{"compound": "isolated Co adatom on Cu(100) covered with 0.25 ML of I", "method": "RPBE", "remark": "the same calculation in r2SCAN+rVV10 missed its lab check on metal adatoms; the added element's arrangement is assumed", "adatom binding energy relative to the free atom (negative = bound) [eV]": -2.862}